Simulation summary

At the r²SCAN's bands with HSE06's correction to the gap (without spin-orbit coupling) level, CsRb4AuSn4 [I-4] (temperature: 300, doping: 20) shows a computed band gap of the bands used, negative for an overlap of 1.23 eV.